Relaxed structures from a DFT study of an ordered alloy with Te on 1 of 16 Mo sites in Mo (Im-3m); neutral Mo15Te cell of symmetry Pm-3m, in tension along [100]

They can include metastable forms, forms that only their symmetry keeps from distorting, and reference structures, such as a clean host or a free molecule. Many lattices were held, and may come from another functional.

The crystal with its guest (Mo15Te), relaxed in r2SCAN with the lattice free:
{"group": "Pm-3m", "cell": {"a": 6.333}, "sites": [["Mo", "1b", 0.5, 0.5, 0.5], ["Mo", "3c", 0, 0.5, 0.5], ["Mo", "3d", 0, 0, 0.5], ["Mo", "8g", 0.2543, 0.2543, 0.2543], ["Te", "1a", 0, 0, 0]]}

The crystal with its guest (Mo15Te), relaxed in r2SCAN with its tensile strain held at 1% and its other strains free:
{"group": "P4/mmm", "cell": {"a": 6.314, "c": 6.396}, "sites": [["Mo", "1b", 0, 0, 0.5], ["Mo", "1c", 0.5, 0.5, 0], ["Mo", "1d", 0.5, 0.5, 0.5], ["Mo", "2e", 0, 0.5, 0.5], ["Mo", "2f", 0, 0.5, 0], ["Mo", "8r", 0.2542, 0.2542, 0.2546], ["Te", "1a", 0, 0, 0]]}

The crystal with its guest (Mo15Te), relaxed in r2SCAN with its tensile strain held at 2.5% and its other strains free:
{"group": "P4/mmm", "cell": {"a": 6.286, "c": 6.491}, "sites": [["Mo", "1b", 0, 0, 0.5], ["Mo", "1c", 0.5, 0.5, 0], ["Mo", "1d", 0.5, 0.5, 0.5], ["Mo", "2e", 0, 0.5, 0.5], ["Mo", "2f", 0, 0.5, 0], ["Mo", "8r", 0.254, 0.254, 0.2551], ["Te", "1a", 0, 0, 0]]}

The crystal with its guest (Mo15Te), relaxed in r2SCAN with its tensile strain held at 5% and its other strains free:
{"group": "P4/mmm", "cell": {"a": 6.241, "c": 6.65}, "sites": [["Mo", "1b", 0, 0, 0.5], ["Mo", "1c", 0.5, 0.5, 0], ["Mo", "1d", 0.5, 0.5, 0.5], ["Mo", "2e", 0, 0.5, 0.5], ["Mo", "2f", 0, 0.5, 0], ["Mo", "8r", 0.2535, 0.2535, 0.2559], ["Te", "1a", 0, 0, 0]]}

The crystal with its guest (Mo15Te), relaxed in r2SCAN with its tensile strain held at 7.5% and its other strains free:
{"group": "P4/mmm", "cell": {"a": 6.198, "c": 6.808}, "sites": [["Mo", "1b", 0, 0, 0.5], ["Mo", "1c", 0.5, 0.5, 0], ["Mo", "1d", 0.5, 0.5, 0.5], ["Mo", "2e", 0, 0.5, 0.5], ["Mo", "2f", 0, 0.5, 0], ["Mo", "8r", 0.2531, 0.2531, 0.2568], ["Te", "1a", 0, 0, 0]]}

The crystal with its guest (Mo15Te), relaxed in r2SCAN with its tensile strain held at 10% and its other strains free:
{"group": "P4/mmm", "cell": {"a": 6.15, "c": 6.966}, "sites": [["Mo", "1b", 0, 0, 0.5], ["Mo", "1c", 0.5, 0.5, 0], ["Mo", "1d", 0.5, 0.5, 0.5], ["Mo", "2e", 0, 0.5, 0.5], ["Mo", "2f", 0, 0.5, 0], ["Mo", "8r", 0.2528, 0.2528, 0.258], ["Te", "1a", 0, 0, 0]]}

The crystal with its guest (Mo15Te), relaxed in r2SCAN with its tensile strain held at 12.5% and its other strains free:
{"group": "P4/mmm", "cell": {"a": 6.102, "c": 7.125}, "sites": [["Mo", "1b", 0, 0, 0.5], ["Mo", "1c", 0.5, 0.5, 0], ["Mo", "1d", 0.5, 0.5, 0.5], ["Mo", "2e", 0, 0.5, 0.5], ["Mo", "2f", 0, 0.5, 0], ["Mo", "8r", 0.2524, 0.2524, 0.2596], ["Te", "1a", 0, 0, 0]]}

The crystal with its guest (Mo15Te), relaxed in r2SCAN with its tensile strain held at 15% and its other strains free:
{"group": "P4/mmm", "cell": {"a": 6.043, "c": 7.283}, "sites": [["Mo", "1b", 0, 0, 0.5], ["Mo", "1c", 0.5, 0.5, 0], ["Mo", "1d", 0.5, 0.5, 0.5], ["Mo", "2e", 0, 0.5, 0.5], ["Mo", "2f", 0, 0.5, 0], ["Mo", "8r", 0.2523, 0.2523, 0.2614], ["Te", "1a", 0, 0, 0]]}

The crystal with its guest (Mo15Te), relaxed in r2SCAN with its tensile strain held at 17.5% and its other strains free:
{"group": "P4/mmm", "cell": {"a": 5.972, "c": 7.441}, "sites": [["Mo", "1b", 0, 0, 0.5], ["Mo", "1c", 0.5, 0.5, 0], ["Mo", "1d", 0.5, 0.5, 0.5], ["Mo", "2e", 0, 0.5, 0.5], ["Mo", "2f", 0, 0.5, 0], ["Mo", "8r", 0.2527, 0.2527, 0.2612], ["Te", "1a", 0, 0, 0]]}

The crystal with its guest (Mo15Te), relaxed in r2SCAN with its tensile strain held at 13.4% and its other strains free:
{"group": "P4/mmm", "cell": {"a": 6.08, "c": 7.182}, "sites": [["Mo", "1b", 0, 0, 0.5], ["Mo", "1c", 0.5, 0.5, 0], ["Mo", "1d", 0.5, 0.5, 0.5], ["Mo", "2e", 0, 0.5, 0.5], ["Mo", "2f", 0, 0.5, 0], ["Mo", "8r", 0.2524, 0.2524, 0.2603], ["Te", "1a", 0, 0, 0]]}

The crystal with its guest (Mo15Te), relaxed in PBEsol with the lattice free:
{"group": "Pm-3m", "cell": {"a": 6.293}, "sites": [["Mo", "1b", 0.5, 0.5, 0.5], ["Mo", "3c", 0, 0.5, 0.5], ["Mo", "3d", 0, 0, 0.5], ["Mo", "8g", 0.2541, 0.2541, 0.2541], ["Te", "1a", 0, 0, 0]]}

The crystal with its guest (Mo15Te), relaxed in PBEsol with its tensile strain held at 1% and its other strains free:
{"group": "P4/mmm", "cell": {"a": 6.274, "c": 6.356}, "sites": [["Mo", "1b", 0, 0, 0.5], ["Mo", "1c", 0.5, 0.5, 0], ["Mo", "1d", 0.5, 0.5, 0.5], ["Mo", "2e", 0, 0.5, 0.5], ["Mo", "2f", 0, 0.5, 0], ["Mo", "8r", 0.254, 0.254, 0.2544], ["Te", "1a", 0, 0, 0]]}

The crystal with its guest (Mo15Te), relaxed in PBEsol with its tensile strain held at 2.5% and its other strains free:
{"group": "P4/mmm", "cell": {"a": 6.245, "c": 6.45}, "sites": [["Mo", "1b", 0, 0, 0.5], ["Mo", "1c", 0.5, 0.5, 0], ["Mo", "1d", 0.5, 0.5, 0.5], ["Mo", "2e", 0, 0.5, 0.5], ["Mo", "2f", 0, 0.5, 0], ["Mo", "8r", 0.2538, 0.2538, 0.2548], ["Te", "1a", 0, 0, 0]]}

The crystal with its guest (Mo15Te), relaxed in PBEsol with its tensile strain held at 5% and its other strains free:
{"group": "P4/mmm", "cell": {"a": 6.199, "c": 6.608}, "sites": [["Mo", "1b", 0, 0, 0.5], ["Mo", "1c", 0.5, 0.5, 0], ["Mo", "1d", 0.5, 0.5, 0.5], ["Mo", "2e", 0, 0.5, 0.5], ["Mo", "2f", 0, 0.5, 0], ["Mo", "8r", 0.2533, 0.2533, 0.2556], ["Te", "1a", 0, 0, 0]]}

The crystal with its guest (Mo15Te), relaxed in PBEsol with its tensile strain held at 7.5% and its other strains free:
{"group": "P4/mmm", "cell": {"a": 6.152, "c": 6.765}, "sites": [["Mo", "1b", 0, 0, 0.5], ["Mo", "1c", 0.5, 0.5, 0], ["Mo", "1d", 0.5, 0.5, 0.5], ["Mo", "2e", 0, 0.5, 0.5], ["Mo", "2f", 0, 0.5, 0], ["Mo", "8r", 0.253, 0.253, 0.2567], ["Te", "1a", 0, 0, 0]]}

The crystal with its guest (Mo15Te), relaxed in PBEsol with its tensile strain held at 10% and its other strains free:
{"group": "P4/mmm", "cell": {"a": 6.104, "c": 6.922}, "sites": [["Mo", "1b", 0, 0, 0.5], ["Mo", "1c", 0.5, 0.5, 0], ["Mo", "1d", 0.5, 0.5, 0.5], ["Mo", "2e", 0, 0.5, 0.5], ["Mo", "2f", 0, 0.5, 0], ["Mo", "8r", 0.2527, 0.2527, 0.258], ["Te", "1a", 0, 0, 0]]}

The crystal with its guest (Mo15Te), relaxed in PBEsol with its tensile strain held at 15% and its other strains free:
{"group": "P4/mmm", "cell": {"a": 5.991, "c": 7.237}, "sites": [["Mo", "1b", 0, 0, 0.5], ["Mo", "1c", 0.5, 0.5, 0], ["Mo", "1d", 0.5, 0.5, 0.5], ["Mo", "2e", 0, 0.5, 0.5], ["Mo", "2f", 0, 0.5, 0], ["Mo", "8r", 0.2524, 0.2524, 0.2612], ["Te", "1a", 0, 0, 0]]}

The crystal with its guest (Mo15Te), relaxed in PBEsol with its tensile strain held at 13.75% and its other strains free:
{"group": "P4/mmm", "cell": {"a": 6.023, "c": 7.158}, "sites": [["Mo", "1b", 0, 0, 0.5], ["Mo", "1c", 0.5, 0.5, 0], ["Mo", "1d", 0.5, 0.5, 0.5], ["Mo", "2e", 0, 0.5, 0.5], ["Mo", "2f", 0, 0.5, 0], ["Mo", "8r", 0.2523, 0.2523, 0.2605], ["Te", "1a", 0, 0, 0]]}

The crystal with its guest (Mo15Te), relaxed in PBEsol with its tensile strain held at 12.5% and its other strains free:
{"group": "P4/mmm", "cell": {"a": 6.051, "c": 7.079}, "sites": [["Mo", "1b", 0, 0, 0.5], ["Mo", "1c", 0.5, 0.5, 0], ["Mo", "1d", 0.5, 0.5, 0.5], ["Mo", "2e", 0, 0.5, 0.5], ["Mo", "2f", 0, 0.5, 0], ["Mo", "8r", 0.2524, 0.2524, 0.2596], ["Te", "1a", 0, 0, 0]]}

The crystal with its guest (Mo15Te), relaxed in RPBE with the lattice free:
{"group": "Pm-3m", "cell": {"a": 6.385}, "sites": [["Mo", "1b", 0.5, 0.5, 0.5], ["Mo", "3c", 0, 0.5, 0.5], ["Mo", "3d", 0, 0, 0.5], ["Mo", "8g", 0.2543, 0.2543, 0.2543], ["Te", "1a", 0, 0, 0]]}

The crystal with its guest (Mo15Te), relaxed in RPBE with its tensile strain held at 1% and its other strains free:
{"group": "P4/mmm", "cell": {"a": 6.366, "c": 6.449}, "sites": [["Mo", "1b", 0, 0, 0.5], ["Mo", "1c", 0.5, 0.5, 0], ["Mo", "1d", 0.5, 0.5, 0.5], ["Mo", "2e", 0, 0.5, 0.5], ["Mo", "2f", 0, 0.5, 0], ["Mo", "8r", 0.2542, 0.2542, 0.2545], ["Te", "1a", 0, 0, 0]]}

The crystal with its guest (Mo15Te), relaxed in RPBE with its tensile strain held at 2.5% and its other strains free:
{"group": "P4/mmm", "cell": {"a": 6.337, "c": 6.545}, "sites": [["Mo", "1b", 0, 0, 0.5], ["Mo", "1c", 0.5, 0.5, 0], ["Mo", "1d", 0.5, 0.5, 0.5], ["Mo", "2e", 0, 0.5, 0.5], ["Mo", "2f", 0, 0.5, 0], ["Mo", "8r", 0.2539, 0.2539, 0.255], ["Te", "1a", 0, 0, 0]]}

The crystal with its guest (Mo15Te), relaxed in RPBE with its tensile strain held at 5% and its other strains free:
{"group": "P4/mmm", "cell": {"a": 6.291, "c": 6.704}, "sites": [["Mo", "1b", 0, 0, 0.5], ["Mo", "1c", 0.5, 0.5, 0], ["Mo", "1d", 0.5, 0.5, 0.5], ["Mo", "2e", 0, 0.5, 0.5], ["Mo", "2f", 0, 0.5, 0], ["Mo", "8r", 0.2535, 0.2535, 0.2559], ["Te", "1a", 0, 0, 0]]}

The crystal with its guest (Mo15Te), relaxed in RPBE with its tensile strain held at 7.5% and its other strains free:
{"group": "P4/mmm", "cell": {"a": 6.246, "c": 6.864}, "sites": [["Mo", "1b", 0, 0, 0.5], ["Mo", "1c", 0.5, 0.5, 0], ["Mo", "1d", 0.5, 0.5, 0.5], ["Mo", "2e", 0, 0.5, 0.5], ["Mo", "2f", 0, 0.5, 0], ["Mo", "8r", 0.2531, 0.2531, 0.2568], ["Te", "1a", 0, 0, 0]]}

The crystal with its guest (Mo15Te), relaxed in RPBE with its tensile strain held at 10% and its other strains free:
{"group": "P4/mmm", "cell": {"a": 6.196, "c": 7.023}, "sites": [["Mo", "1b", 0, 0, 0.5], ["Mo", "1c", 0.5, 0.5, 0], ["Mo", "1d", 0.5, 0.5, 0.5], ["Mo", "2e", 0, 0.5, 0.5], ["Mo", "2f", 0, 0.5, 0], ["Mo", "8r", 0.2528, 0.2528, 0.2583], ["Te", "1a", 0, 0, 0]]}

The crystal with its guest (Mo15Te), relaxed in RPBE with its tensile strain held at 15% and its other strains free:
{"group": "P4/mmm", "cell": {"a": 6.084, "c": 7.343}, "sites": [["Mo", "1b", 0, 0, 0.5], ["Mo", "1c", 0.5, 0.5, 0], ["Mo", "1d", 0.5, 0.5, 0.5], ["Mo", "2e", 0, 0.5, 0.5], ["Mo", "2f", 0, 0.5, 0], ["Mo", "8r", 0.2526, 0.2526, 0.2617], ["Te", "1a", 0, 0, 0]]}

The crystal with its guest (Mo15Te), relaxed in RPBE with its tensile strain held at 12.5% and its other strains free:
{"group": "P4/mmm", "cell": {"a": 6.144, "c": 7.183}, "sites": [["Mo", "1b", 0, 0, 0.5], ["Mo", "1c", 0.5, 0.5, 0], ["Mo", "1d", 0.5, 0.5, 0.5], ["Mo", "2e", 0, 0.5, 0.5], ["Mo", "2f", 0, 0.5, 0], ["Mo", "8r", 0.2525, 0.2525, 0.2602], ["Te", "1a", 0, 0, 0]]}
